Relaxed structures from a DFT study of Fe at the Σ5 (210)[001] symmetric tilt grain boundary in fcc Cu

They can include metastable forms and reference structures, such as a clean host or a free molecule. Learned potentials proposed many of the starting structures, and made any amorphous part.

A periodic cell (Cu179Fe, net moment 3 μB), relaxed in r2SCAN with the first 30 atoms held:
180
Lattice="10.727 0 0 3.5757 7.9954 0 0 0 24.6857" pbc="T T T"
Cu 2.682 3.903 0
Cu 6.257 3.903 0
Cu 9.833 3.903 0
Cu 4.47 7.901 0
Cu 8.045 7.901 0
Cu 11.621 7.901 0
Cu 4.47 2.358 1.133
Cu 8.045 2.358 1.133
Cu 11.621 2.358 1.133
Cu 6.257 6.355 1.133
Cu 9.833 6.355 1.133
Cu 13.409 6.355 1.133
Cu 2.682 0.771 1.672
Cu 6.257 0.771 1.672
Cu 9.833 0.771 1.672
Cu 4.47 4.769 1.672
Cu 8.045 4.769 1.672
Cu 11.621 4.769 1.672
Cu 2.682 0.771 23.013
Cu 6.257 0.771 23.013
Cu 9.833 0.771 23.013
Cu 4.47 4.769 23.013
Cu 8.045 4.769 23.013
Cu 11.621 4.769 23.013
Cu 4.47 2.358 23.553
Cu 8.045 2.358 23.553
Cu 11.621 2.358 23.553
Cu 6.257 6.355 23.553
Cu 9.833 6.355 23.553
Cu 13.409 6.355 23.553
Cu 2.683 3.204 2.561
Cu 6.257 3.204 2.561
Cu 9.832 3.203 2.561
Cu 4.469 7.202 2.562
Cu 8.044 7.2 2.56
Cu 11.623 7.2 2.56
Cu 0.894 1.564 3.402
Cu 4.47 1.564 3.402
Cu 8.044 1.563 3.403
Cu 2.682 5.562 3.403
Cu 6.257 5.563 3.403
Cu 9.832 5.562 3.403
Cu 4.47 3.98 4.156
Cu 8.043 3.979 4.154
Cu 11.62 3.98 4.15
Cu 6.257 7.978 4.156
Cu 9.832 7.975 4.151
Cu 13.408 7.977 4.157
Cu 2.683 2.381 4.964
Cu 6.257 2.381 4.967
Cu 9.83 2.38 4.965
Cu 4.47 6.379 4.968
Cu 8.044 6.377 4.967
Cu 11.619 6.377 4.967
Cu 0.892 0.777 5.78
Cu 4.476 0.773 5.776
Cu 8.038 0.771 5.778
Cu 2.682 4.774 5.778
Cu 6.257 4.773 5.781
Cu 9.83 4.772 5.779
Cu 4.472 3.174 6.556
Cu 8.042 3.175 6.557
Cu 11.62 3.177 6.551
Cu 6.258 7.177 6.555
Cu 9.831 7.172 6.559
Cu 13.406 7.171 6.557
Cu 2.688 1.57 7.365
Cu 6.255 1.571 7.374
Cu 9.825 1.568 7.366
Cu 4.474 5.569 7.368
Cu 8.04 5.572 7.371
Cu 11.618 5.569 7.371
Cu 2.687 3.977 8.178
Cu 6.257 3.971 8.185
Cu 9.825 3.975 8.179
Cu 4.468 7.964 8.18
Cu 8.044 7.968 8.185
Cu 11.617 7.967 8.185
Cu 4.467 2.39 8.938
Cu 8.044 2.389 8.938
Fe 11.619 2.388 8.944
Cu 6.257 6.385 8.939
Cu 9.829 6.39 8.94
Cu 13.408 6.388 8.937
Cu 2.681 0.749 9.781
Cu 9.828 0.746 9.782
Cu 6.254 0.754 9.783
Cu 4.467 4.75 9.781
Cu 8.043 4.75 9.781
Cu 11.619 4.761 9.776
Cu 2.675 3.188 10.67
Cu 6.254 3.187 10.669
Cu 9.834 3.186 10.668
Cu 4.469 7.179 10.667
Cu 8.045 7.182 10.672
Cu 11.614 7.188 10.674
Cu 0.89 1.586 11.228
Cu 4.464 1.602 11.211
Cu 8.044 1.605 11.212
Cu 2.678 5.599 11.211
Cu 6.256 5.595 11.212
Cu 9.831 5.591 11.212
Cu 2.68 0.053 12.347
Cu 6.253 0.056 12.344
Cu 9.829 0.052 12.347
Cu 11.62 4.047 12.346
Cu 4.469 4.056 12.346
Cu 8.038 4.053 12.347
Cu 0.892 1.607 13.492
Cu 4.469 1.609 13.477
Cu 8.04 1.607 13.478
Cu 2.679 5.604 13.477
Cu 6.255 5.61 13.478
Cu 9.83 5.604 13.477
Cu 2.682 3.195 14.021
Cu 6.254 3.198 14.023
Cu 9.828 3.195 14.021
Cu 4.466 7.195 14.019
Cu 8.045 7.194 14.02
Cu 11.616 7.192 14.019
Cu 2.683 0.762 14.909
Cu 6.255 0.762 14.909
Cu 9.827 0.761 14.908
Cu 4.468 4.762 14.909
Cu 8.041 4.761 14.908
Cu 11.618 4.758 14.906
Cu 4.468 2.401 15.75
Cu 8.042 2.401 15.749
Cu 6.255 6.399 15.749
Cu 9.83 6.397 15.748
Cu 13.406 6.397 15.748
Cu 11.618 2.403 15.754
Cu 2.681 3.98 16.503
Cu 6.255 3.981 16.504
Cu 9.83 3.981 16.502
Cu 4.468 7.978 16.502
Cu 8.044 7.978 16.503
Cu 11.618 7.977 16.502
Cu 2.68 1.581 17.314
Cu 6.256 1.58 17.315
Cu 9.831 1.58 17.313
Cu 4.468 5.579 17.315
Cu 8.044 5.579 17.314
Cu 11.619 5.578 17.312
Cu 4.469 3.185 18.129
Cu 8.044 3.185 18.129
Cu 11.619 3.186 18.13
Cu 6.256 7.183 18.129
Cu 9.832 7.182 18.128
Cu 13.407 7.182 18.128
Cu 0.893 0.782 18.904
Cu 4.469 0.783 18.904
Cu 8.044 0.782 18.904
Cu 2.681 4.781 18.904
Cu 6.257 4.781 18.905
Cu 9.832 4.78 18.904
Cu 2.681 2.387 19.718
Cu 6.257 2.387 19.719
Cu 9.832 2.387 19.718
Cu 4.469 6.385 19.719
Cu 8.045 6.385 19.719
Cu 11.62 6.384 19.718
Cu 4.469 3.986 20.53
Cu 8.045 3.985 20.53
Cu 11.621 3.985 20.53
Cu 6.257 7.983 20.53
Cu 9.833 7.983 20.529
Cu 13.408 7.983 20.53
Cu 0.894 1.567 21.283
Cu 4.469 1.567 21.283
Cu 8.046 1.567 21.283
Cu 2.682 5.565 21.282
Cu 6.258 5.565 21.283
Cu 9.833 5.565 21.283
Cu 2.682 3.206 22.124
Cu 6.258 3.205 22.124
Cu 9.833 3.205 22.124
Cu 4.47 7.203 22.124
Cu 8.045 7.203 22.124
Cu 11.62 7.203 22.123

A periodic cell (Cu179Fe, net moment 3.1 μB), relaxed in r2SCAN with the first 30 atoms held:
180
Lattice="10.727 0 0 3.5757 7.9954 0 0 0 24.6857" pbc="T T T"
Cu 2.682 3.903 0
Cu 6.257 3.903 0
Cu 9.833 3.903 0
Cu 4.47 7.901 0
Cu 8.045 7.901 0
Cu 11.621 7.901 0
Cu 4.47 2.358 1.133
Cu 8.045 2.358 1.133
Cu 11.621 2.358 1.133
Cu 6.257 6.355 1.133
Cu 9.833 6.355 1.133
Cu 13.409 6.355 1.133
Cu 2.682 0.771 1.672
Cu 6.257 0.771 1.672
Cu 9.833 0.771 1.672
Cu 4.47 4.769 1.672
Cu 8.045 4.769 1.672
Cu 11.621 4.769 1.672
Cu 2.682 0.771 23.013
Cu 6.257 0.771 23.013
Cu 9.833 0.771 23.013
Cu 4.47 4.769 23.013
Cu 8.045 4.769 23.013
Cu 11.621 4.769 23.013
Cu 4.47 2.358 23.553
Cu 8.045 2.358 23.553
Cu 11.621 2.358 23.553
Cu 6.257 6.355 23.553
Cu 9.833 6.355 23.553
Cu 13.409 6.355 23.553
Cu 2.682 3.206 2.559
Cu 6.258 3.206 2.561
Cu 9.833 3.205 2.561
Cu 4.469 7.203 2.561
Cu 8.045 7.202 2.562
Cu 11.621 7.203 2.561
Cu 0.893 1.567 3.403
Cu 4.47 1.567 3.402
Cu 8.045 1.567 3.402
Cu 2.683 5.564 3.403
Cu 6.256 5.566 3.404
Cu 9.832 5.565 3.402
Cu 4.469 3.983 4.156
Cu 8.044 3.985 4.155
Cu 11.62 3.984 4.156
Cu 6.257 7.982 4.156
Cu 9.833 7.981 4.155
Cu 13.408 7.981 4.156
Cu 2.681 2.386 4.963
Cu 6.257 2.386 4.966
Cu 9.832 2.387 4.966
Cu 4.468 6.383 4.968
Cu 8.044 6.384 4.967
Cu 11.62 6.382 4.964
Cu 0.891 0.781 5.78
Cu 4.47 0.781 5.779
Cu 8.045 0.782 5.779
Cu 2.68 4.777 5.783
Cu 6.256 4.78 5.781
Cu 9.832 4.779 5.78
Cu 4.469 3.182 6.557
Cu 8.045 3.185 6.556
Cu 11.619 3.182 6.558
Cu 6.254 7.182 6.558
Cu 9.837 7.179 6.554
Cu 13.404 7.177 6.555
Cu 2.682 1.579 7.368
Cu 6.26 1.578 7.368
Cu 9.829 1.578 7.369
Cu 4.465 5.572 7.372
Cu 8.044 5.582 7.369
Cu 11.62 5.574 7.372
Cu 2.681 3.973 8.187
Cu 6.26 3.982 8.178
Cu 9.83 3.981 8.178
Cu 4.461 7.972 8.18
Cu 8.049 7.979 8.181
Cu 11.619 7.977 8.179
Cu 4.477 2.401 8.94
Cu 8.044 2.402 8.936
Cu 11.617 2.391 8.939
Cu 6.251 6.395 8.935
Cu 9.833 6.396 8.939
Cu 13.404 6.392 8.94
Fe 2.682 0.759 9.806
Cu 6.262 0.765 9.777
Cu 9.823 0.759 9.777
Cu 4.465 4.761 9.784
Cu 8.045 4.771 9.776
Cu 11.618 4.752 9.774
Cu 2.681 3.187 10.678
Cu 6.268 3.213 10.658
Cu 9.823 3.201 10.655
Cu 4.448 7.19 10.682
Cu 8.057 7.201 10.68
Cu 11.617 7.193 10.661
Cu 0.863 1.613 11.227
Cu 4.499 1.627 11.228
Cu 8.042 1.61 11.212
Cu 2.664 5.597 11.214
Cu 6.258 5.623 11.21
Cu 9.84 5.602 11.213
Cu 11.615 4.04 12.347
Cu 4.471 4.061 12.344
Cu 8.044 4.053 12.341
Cu 6.265 0.05 12.35
Cu 2.679 0.056 12.354
Cu 9.818 0.05 12.352
Cu 0.895 1.592 13.491
Cu 4.463 1.592 13.49
Cu 8.043 1.597 13.478
Cu 2.677 5.594 13.479
Cu 6.257 5.592 13.478
Cu 9.831 5.593 13.478
Cu 2.681 3.184 14.02
Cu 6.253 3.182 14.012
Cu 9.83 3.181 14.017
Cu 4.466 7.178 14.025
Cu 8.044 7.179 14.025
Cu 11.617 7.181 14.028
Cu 2.679 0.748 14.92
Cu 9.829 0.75 14.911
Cu 6.256 0.752 14.911
Cu 4.467 4.747 14.907
Cu 8.043 4.745 14.907
Cu 11.618 4.745 14.909
Cu 8.042 2.389 15.75
Cu 6.255 6.385 15.749
Cu 9.831 6.386 15.75
Cu 4.468 2.391 15.754
Cu 11.618 2.39 15.756
Cu 13.405 6.386 15.75
Cu 2.68 3.97 16.503
Cu 6.256 3.97 16.502
Cu 9.83 3.97 16.502
Cu 4.466 7.967 16.506
Cu 8.045 7.967 16.505
Cu 11.619 7.968 16.506
Cu 2.681 1.573 17.319
Cu 6.256 1.572 17.317
Cu 9.83 1.572 17.316
Cu 4.468 5.568 17.315
Cu 8.044 5.569 17.314
Cu 11.619 5.569 17.315
Cu 4.469 3.178 18.131
Cu 8.043 3.177 18.129
Cu 11.619 3.178 18.131
Cu 6.256 7.174 18.128
Cu 9.832 7.174 18.13
Cu 13.407 7.174 18.13
Cu 0.892 0.776 18.906
Cu 4.468 0.775 18.905
Cu 8.044 0.775 18.906
Cu 2.68 4.773 18.905
Cu 6.256 4.773 18.904
Cu 9.831 4.773 18.905
Cu 2.681 2.382 19.72
Cu 6.257 2.381 19.72
Cu 9.832 2.381 19.719
Cu 4.469 6.379 19.719
Cu 8.044 6.379 19.719
Cu 11.62 6.378 19.72
Cu 4.47 3.981 20.531
Cu 8.045 3.98 20.53
Cu 11.62 3.98 20.531
Cu 6.257 7.978 20.53
Cu 9.833 7.978 20.53
Cu 13.408 7.978 20.531
Cu 0.894 1.564 21.284
Cu 4.47 1.564 21.283
Cu 8.045 1.563 21.284
Cu 2.682 5.561 21.284
Cu 6.258 5.562 21.283
Cu 9.833 5.561 21.283
Cu 2.682 3.203 22.124
Cu 6.258 3.204 22.124
Cu 9.833 3.203 22.124
Cu 4.47 7.201 22.124
Cu 8.045 7.201 22.124
Cu 11.621 7.201 22.124

A periodic cell (Cu179Fe, net moment 3.1 μB), relaxed in r2SCAN with the first 30 atoms held:
180
Lattice="10.727 0 0 3.5757 7.9954 0 0 0 24.6857" pbc="T T T"
Cu 2.682 3.903 0
Cu 6.257 3.903 0
Cu 9.833 3.903 0
Cu 4.47 7.901 0
Cu 8.045 7.901 0
Cu 11.621 7.901 0
Cu 4.47 2.358 1.133
Cu 8.045 2.358 1.133
Cu 11.621 2.358 1.133
Cu 6.257 6.355 1.133
Cu 9.833 6.355 1.133
Cu 13.409 6.355 1.133
Cu 2.682 0.771 1.672
Cu 6.257 0.771 1.672
Cu 9.833 0.771 1.672
Cu 4.47 4.769 1.672
Cu 8.045 4.769 1.672
Cu 11.621 4.769 1.672
Cu 2.682 0.771 23.013
Cu 6.257 0.771 23.013
Cu 9.833 0.771 23.013
Cu 4.47 4.769 23.013
Cu 8.045 4.769 23.013
Cu 11.621 4.769 23.013
Cu 4.47 2.358 23.553
Cu 8.045 2.358 23.553
Cu 11.621 2.358 23.553
Cu 6.257 6.355 23.553
Cu 9.833 6.355 23.553
Cu 13.409 6.355 23.553
Cu 2.682 3.202 2.561
Cu 6.258 3.202 2.562
Cu 9.833 3.202 2.562
Cu 4.469 7.2 2.561
Cu 8.045 7.2 2.562
Cu 11.621 7.2 2.561
Cu 0.892 1.562 3.402
Cu 4.469 1.563 3.402
Cu 8.045 1.562 3.402
Cu 2.681 5.56 3.403
Cu 6.257 5.56 3.403
Cu 9.832 5.56 3.401
Cu 4.468 3.977 4.155
Cu 8.044 3.977 4.157
Cu 11.62 3.977 4.155
Cu 6.254 7.974 4.154
Cu 9.834 7.974 4.155
Cu 13.407 7.974 4.156
Cu 2.679 2.377 4.965
Cu 6.257 2.376 4.967
Cu 9.832 2.377 4.968
Cu 4.467 6.375 4.966
Cu 8.044 6.376 4.966
Cu 11.62 6.374 4.966
Cu 0.89 0.771 5.781
Cu 4.466 0.77 5.775
Cu 8.045 0.77 5.782
Cu 2.68 4.767 5.781
Cu 6.255 4.767 5.779
Cu 9.832 4.768 5.778
Cu 4.467 3.17 6.556
Cu 8.044 3.168 6.558
Cu 11.618 3.169 6.558
Cu 6.253 7.167 6.555
Cu 9.832 7.167 6.555
Cu 13.407 7.167 6.557
Cu 2.678 1.565 7.367
Cu 6.253 1.561 7.366
Cu 9.829 1.563 7.375
Cu 4.468 5.561 7.37
Cu 8.042 5.56 7.367
Cu 11.618 5.561 7.37
Cu 2.678 3.96 8.182
Cu 6.256 3.959 8.18
Cu 9.831 3.961 8.183
Cu 4.467 7.964 8.182
Cu 8.041 7.958 8.171
Cu 11.619 7.957 8.183
Cu 4.466 2.381 8.933
Cu 8.041 2.374 8.938
Cu 11.612 2.383 8.945
Cu 6.257 6.375 8.932
Cu 9.828 6.374 8.933
Cu 13.411 6.374 8.931
Cu 2.686 0.74 9.766
Cu 6.24 0.734 9.765
Cu 9.83 0.731 9.788
Cu 4.471 4.741 9.774
Cu 8.047 4.734 9.774
Cu 11.617 4.746 9.779
Cu 2.683 3.182 10.664
Cu 6.252 3.175 10.664
Fe 9.828 3.156 10.731
Cu 4.476 7.169 10.663
Cu 8.039 7.173 10.658
Cu 11.618 7.164 10.665
Cu 0.925 1.567 11.213
Cu 4.463 1.587 11.207
Cu 8.007 1.554 11.204
Cu 2.687 5.591 11.207
Cu 6.26 5.583 11.207
Cu 9.828 5.601 11.212
Cu 2.691 0.04 12.347
Cu 6.239 0.047 12.346
Cu 9.835 0.062 12.34
Cu 4.469 4.051 12.343
Cu 8.026 4.053 12.351
Cu 11.644 4.073 12.352
Cu 0.895 1.631 13.472
Cu 4.465 1.615 13.474
Cu 8.044 1.627 13.467
Cu 2.691 5.626 13.475
Cu 6.25 5.615 13.476
Cu 9.829 5.612 13.477
Cu 2.688 3.212 14.027
Cu 6.248 3.204 14.027
Cu 9.833 3.211 14.009
Cu 4.471 7.214 14.022
Cu 8.042 7.199 14.032
Cu 11.619 7.205 14.012
Cu 2.679 0.775 14.906
Cu 6.258 0.771 14.902
Cu 9.831 0.775 14.901
Cu 4.468 4.773 14.912
Cu 8.038 4.767 14.909
Cu 11.625 4.773 14.906
Cu 4.468 2.408 15.748
Cu 8.044 2.408 15.743
Cu 11.619 2.411 15.747
Cu 6.253 6.408 15.749
Cu 9.833 6.405 15.747
Cu 13.408 6.41 15.747
Cu 2.681 3.989 16.504
Cu 6.255 3.987 16.505
Cu 9.832 3.987 16.498
Cu 4.467 7.989 16.501
Cu 8.044 7.986 16.502
Cu 11.62 7.986 16.498
Cu 2.68 1.589 17.313
Cu 6.258 1.587 17.311
Cu 9.832 1.589 17.31
Cu 4.467 5.587 17.315
Cu 8.045 5.586 17.312
Cu 11.621 5.586 17.312
Cu 4.469 3.191 18.128
Cu 8.045 3.191 18.126
Cu 11.62 3.192 18.128
Cu 6.256 7.19 18.128
Cu 9.833 7.189 18.126
Cu 13.407 7.19 18.127
Cu 0.893 0.789 18.903
Cu 4.47 0.788 18.903
Cu 8.045 0.788 18.901
Cu 2.681 4.786 18.904
Cu 6.257 4.786 18.903
Cu 9.833 4.785 18.901
Cu 2.681 2.391 19.718
Cu 6.257 2.391 19.717
Cu 9.833 2.391 19.717
Cu 4.469 6.39 19.718
Cu 8.045 6.39 19.716
Cu 11.62 6.389 19.718
Cu 4.47 3.988 20.53
Cu 8.045 3.988 20.528
Cu 11.62 3.988 20.53
Cu 6.258 7.987 20.529
Cu 9.833 7.986 20.529
Cu 13.408 7.986 20.53
Cu 0.894 1.569 21.282
Cu 4.47 1.569 21.282
Cu 8.045 1.57 21.282
Cu 2.682 5.567 21.282
Cu 6.258 5.568 21.282
Cu 9.833 5.567 21.282
Cu 2.682 3.207 22.124
Cu 6.258 3.207 22.123
Cu 9.833 3.207 22.123
Cu 4.47 7.205 22.124
Cu 8.045 7.204 22.124
Cu 11.621 7.205 22.124

A periodic cell (Cu179Fe, net moment 3.2 μB), relaxed in r2SCAN with the first 30 atoms held:
180
Lattice="10.727 0 0 3.5757 7.9954 0 0 0 24.6857" pbc="T T T"
Cu 2.682 3.903 0
Cu 6.257 3.903 0
Cu 9.833 3.903 0
Cu 4.47 7.901 0
Cu 8.045 7.901 0
Cu 11.621 7.901 0
Cu 4.47 2.358 1.133
Cu 8.045 2.358 1.133
Cu 11.621 2.358 1.133
Cu 6.257 6.355 1.133
Cu 9.833 6.355 1.133
Cu 13.409 6.355 1.133
Cu 2.682 0.771 1.672
Cu 6.257 0.771 1.672
Cu 9.833 0.771 1.672
Cu 4.47 4.769 1.672
Cu 8.045 4.769 1.672
Cu 11.621 4.769 1.672
Cu 2.682 0.771 23.013
Cu 6.257 0.771 23.013
Cu 9.833 0.771 23.013
Cu 4.47 4.769 23.013
Cu 8.045 4.769 23.013
Cu 11.621 4.769 23.013
Cu 4.47 2.358 23.553
Cu 8.045 2.358 23.553
Cu 11.621 2.358 23.553
Cu 6.257 6.355 23.553
Cu 9.833 6.355 23.553
Cu 13.409 6.355 23.553
Cu 2.683 3.205 2.56
Cu 6.258 3.204 2.56
Cu 9.834 3.205 2.561
Cu 4.47 7.201 2.561
Cu 8.046 7.202 2.561
Cu 11.622 7.202 2.56
Cu 0.894 1.565 3.401
Cu 4.471 1.566 3.401
Cu 8.046 1.565 3.401
Cu 2.682 5.562 3.402
Cu 6.258 5.563 3.403
Cu 9.834 5.563 3.402
Cu 4.471 3.981 4.154
Cu 8.046 3.981 4.154
Cu 11.622 3.981 4.154
Cu 6.258 7.979 4.154
Cu 9.835 7.979 4.154
Cu 13.409 7.978 4.154
Cu 2.682 2.383 4.962
Cu 6.259 2.383 4.965
Cu 9.834 2.382 4.964
Cu 4.47 6.379 4.966
Cu 8.047 6.38 4.966
Cu 11.623 6.379 4.966
Cu 0.893 0.777 5.778
Cu 4.472 0.778 5.776
Cu 8.047 0.777 5.778
Cu 2.684 4.773 5.781
Cu 6.258 4.775 5.78
Cu 9.834 4.774 5.779
Cu 4.471 3.177 6.555
Cu 8.047 3.178 6.555
Cu 11.621 3.176 6.555
Cu 6.259 7.176 6.555
Cu 9.837 7.174 6.554
Cu 13.41 7.173 6.555
Cu 2.682 1.574 7.362
Cu 6.262 1.573 7.367
Cu 9.833 1.573 7.368
Cu 4.47 5.569 7.372
Cu 8.048 5.57 7.369
Cu 11.623 5.566 7.368
Cu 2.681 3.968 8.184
Cu 6.26 3.973 8.18
Cu 9.835 3.971 8.181
Cu 4.468 7.97 8.175
Cu 8.052 7.97 8.17
Cu 11.626 7.967 8.178
Cu 4.474 2.389 8.93
Cu 8.049 2.39 8.936
Cu 11.619 2.389 8.935
Cu 6.258 6.39 8.932
Cu 9.841 6.385 8.931
Cu 13.405 6.382 8.934
Cu 6.268 0.749 9.766
Cu 2.686 0.761 9.757
Cu 9.832 0.75 9.775
Cu 4.468 4.742 9.774
Cu 11.621 4.745 9.782
Cu 8.046 4.756 9.772
Cu 4.468 7.176 10.641
Cu 8.049 7.189 10.643
Cu 2.686 3.178 10.678
Cu 6.268 3.186 10.652
Cu 9.828 3.186 10.663
Cu 11.622 7.18 10.669
Cu 0.894 1.597 11.208
Cu 4.49 1.598 11.2
Cu 8.046 1.593 11.209
Cu 2.684 5.59 11.209
Cu 6.256 5.594 11.204
Cu 9.828 5.597 11.208
Cu 6.249 0.046 12.342
Cu 9.84 0.043 12.341
Fe 2.658 0.066 12.344
Cu 4.478 4.04 12.342
Cu 8.038 4.045 12.341
Cu 11.61 4.052 12.343
Cu 0.863 1.611 13.485
Cu 4.46 1.599 13.478
Cu 8.041 1.601 13.475
Cu 2.682 5.6 13.476
Cu 6.253 5.6 13.477
Cu 9.825 5.603 13.476
Cu 2.672 3.186 14.007
Cu 6.254 3.185 14.026
Cu 9.815 3.2 14.027
Cu 4.459 7.195 14.045
Cu 8.04 7.183 14.037
Cu 11.618 7.187 14.014
Cu 2.67 0.768 14.926
Cu 6.254 0.753 14.908
Cu 9.817 0.757 14.919
Cu 4.464 4.751 14.905
Cu 8.038 4.757 14.913
Cu 11.616 4.754 14.904
Cu 4.466 2.396 15.75
Cu 8.038 2.394 15.749
Cu 11.611 2.398 15.754
Cu 6.248 6.396 15.751
Cu 9.832 6.39 15.752
Cu 13.399 6.389 15.752
Cu 2.676 3.974 16.5
Cu 6.252 3.977 16.503
Cu 9.828 3.976 16.505
Cu 4.459 7.976 16.515
Cu 8.041 7.976 16.507
Cu 11.614 7.97 16.506
Cu 2.677 1.58 17.322
Cu 6.254 1.577 17.315
Cu 9.825 1.578 17.319
Cu 4.464 5.574 17.313
Cu 8.04 5.576 17.314
Cu 11.617 5.57 17.317
Cu 4.466 3.181 18.129
Cu 8.04 3.182 18.129
Cu 11.617 3.181 18.132
Cu 6.253 7.18 18.13
Cu 9.829 7.178 18.13
Cu 13.402 7.177 18.131
Cu 0.889 0.78 18.908
Cu 4.467 0.78 18.906
Cu 8.041 0.779 18.906
Cu 2.68 4.775 18.904
Cu 6.253 4.778 18.904
Cu 9.828 4.776 18.905
Cu 2.679 2.385 19.723
Cu 6.255 2.385 19.719
Cu 9.829 2.384 19.721
Cu 4.466 6.382 19.718
Cu 8.042 6.382 19.719
Cu 11.618 6.381 19.719
Cu 4.468 3.983 20.531
Cu 8.043 3.983 20.531
Cu 11.619 3.983 20.531
Cu 6.256 7.981 20.531
Cu 9.831 7.98 20.531
Cu 13.406 7.98 20.531
Cu 0.892 1.565 21.285
Cu 4.47 1.566 21.284
Cu 8.043 1.565 21.284
Cu 2.68 5.563 21.283
Cu 6.256 5.564 21.283
Cu 9.832 5.563 21.283
Cu 2.682 3.205 22.125
Cu 6.257 3.205 22.125
Cu 9.832 3.205 22.125
Cu 4.469 7.202 22.124
Cu 8.044 7.202 22.125
Cu 11.62 7.202 22.125
